Simulation summary

C5FeO5 (No. 15) was studied in PBEsol+DMFT, where its maximum PM-phase persistent d-shell moment equals 0.035 μB and its max. instantaneous d moment equals 1.498 μB.